Computed values

* V3Ir [Fm-3m], (110) surface, 8.4 Å thick film: GAM density of states within about 0.2 eV of the Fermi level 0.991 states/eV per atom
* Bi2InO4F [C2/m]: PBEsol formation energy -1.56 eV per atom
* inverse Heusler Mn2CoSi [F-43m]: PBEsol density of states within about 0.4 eV of the Fermi level 0.719 states/eV per atom, spin polarisation near the Fermi level 69.71 %, largest spin moment on one atom 2.495 μB
* CoPd [P3m1], point defect Ir_Co (site 3 of 3), with 16.7% iridium: LDA density of states within about 0.4 eV of the Fermi level 1.243 states/eV per atom, spin polarisation near the Fermi level -44.38 %, net spin moment of the cell 10.95 μB, largest spin moment on one atom 1.912 μB
* LaPdAgAl2 [Cmme]: r²SCAN+SOC density of states within about 0.4 eV of the Fermi level 0.620 states/eV per atom
* ordered Rb0.8K0.2F [I4/mmm], (100) surface, 5.9 Å thick film: HSE06 mean distance to the nearest neighbour 2.736 Å, distance between the film's outermost nuclei 3.883 Å, shortest distance between two atoms 2.663 Å
* Li2TiN2 [P-3m1], point defect V_Ti⁰, 45-site supercell: PBEsol (remark: doubtful: the moment doesn't fit the electron count, so bands are partly filled on this k-mesh) net spin moment of the cell 0.781 μB, largest spin moment on one atom 0.089 μB
* Sr6Rh2Ag [P-31m], point defect Pd_Rh, with 16.7% palladium: PBEsol density of states within about 0.4 eV of the Fermi level 0.574 states/eV per atom
* Y3Sc2 [C2/c]: r²SCAN theoretical band gap 0.00 eV
* ZrAuGa [Pnma], (001) surface, 11.8 Å thick film: r²SCAN theoretical band gap 0.00 eV
* InAl2As3 [Pmn21], Pb substituting for In, 1 in 4: MGGAC theoretical widest gap near the Fermi level 0.797 eV, theoretical gap between filled and empty levels 0.000 eV
* Sc4ZrPd5 [P4/mmm]: r²SCAN density of states within about 0.2 eV of the Fermi level 0.733 states/eV per atom
* ScIrNiIn [F-43m], point defect Sc_Ir⁰, 32-atom cell, μi = μi(pure element): optB88-vdW (remark: doubtful: it includes the strain energy of another functional's geometry) formation energy 2.03 eV
* Pt3AgCu8 [C2/m]: HSE06 theoretical band gap 0.00 eV
* MoNi7 [P-6m2], point defect V_Ni⁰ (site 1 of 3), 24-site supercell, μ_Mo at the Mo-rich limit: LDA (remark: doubtful: it includes the strain energy of another functional's geometry) formation energy 1.78 eV
* Rh7Pt5 [C2/m]: PET-MAD-S 1.6 (machine-learned potential) formation energy -0.08 eV per atom
* Sc6Zn5Si [Cmmm], point defect V_Sc⁰ (8-fold site), 36-atom cell, μi = μi(pure element): r²SCAN formation energy 2.21 eV
* CdZn3Se3Te [P3m1], (11-20) surface, 8.2 Å film: HISS electron affinity 3.43 eV
* YNb2B6, (10-10) thin film, ~14 Å slab cut parallel to the {11-20} planes of the hexagonal parent structure: TM density of states within about 0.2 eV of the Fermi level 0.231 states/eV per atom
* CdS (cadmium(II) sulfide) [Pmmn], (010) surface, 6.4 Å thick film: HSEsol+SOC theoretical band gap 2.60 eV [experiment: bulk CdS (P63mc): band gap 2.42 eV (bulk)]
* NbMo2Se4Te2 [Cm]: r²SCAN+D3(BJ) formation energy -0.64 eV per atom
* Hf2CrSi2 [P4/mbm]: r²SCAN (remark: doubtful: it includes the strain energy of another functional's geometry) formation energy -0.61 eV per atom
* W2MoVTe8 [Imm2], point defect Te_i⁰, 24-site supercell: HSE06 net spin moment of the cell 2 μB, largest spin moment on one atom 1.928 μB
* hexagonal-diamond germanium: r²SCAN theoretical gap between filled and empty levels 0.099 eV
* Fe3Co3Pt2 [Fmmm]: N12 volume 12.1 Å³ per atom
* Ag8Ge [I4/mmm], (100) surface, 4.3 Å thick film: LDA (remark: doubtful) density of states within about 0.2 eV of the Fermi level 0.410 states/eV per atom
* Ti3SiC [Pnma], (001) surface, 17.6 Å thick film: HISS theoretical band gap 0.00 eV
* ScZr2Fe [Pnma]: SevenNet-l3i5 (machine-learned potential) bulk modulus 90 GPa
* Ta8RuAlC6 [P-6m2]: PBEsol density of states within about 0.4 eV of the Fermi level 0.354 states/eV per atom, shear modulus (Hill average) 145.8 GPa, Young's modulus (Hill average) 371.6 GPa, elastic constant C11 501.2 GPa, elastic constant C12 170.1 GPa, elastic constant C13 169.6 GPa
* YRhSb [F-43m], Sc substituting for Y, 1 in 8: PBEsol density of states within about 0.4 eV of the Fermi level 0.897 states/eV per atom
* Cr2MoVO6 [R3], point defect Au_Cr (site 2 of 2), substituted fraction x = 1/8: PBEsol density of states within about 0.4 eV of the Fermi level 0.362 states/eV per atom, spin polarisation near the Fermi level -75.14 %, net spin moment of the cell 3 μB, largest spin moment on one atom 2.069 μB
* Cu2Co8Ni [C2/m]: PET-OMat-S (machine-learned potential) shear modulus (Hill average) 82.93 GPa, Young's modulus (Hill average) 215.8 GPa, highest zone-centre vibration of the computed cell 268.9 cm⁻¹, Poisson's ratio (Hill average) 0.301, longitudinal speed of sound in a polycrystal 5.688 km/s, transverse speed of sound in a polycrystal 3.035 km/s